First-principles data

r2SCAN+U run on TlCuO [I4/mmm] finished: ρ = 8.34 g/cc